Calculated properties

Cd1 S1 Se5 Zn5 (space group #156), Zn-site Ga (site 1 of 5), 1 in every 15 substituted by SOGGA => substitution energy 1.3 eV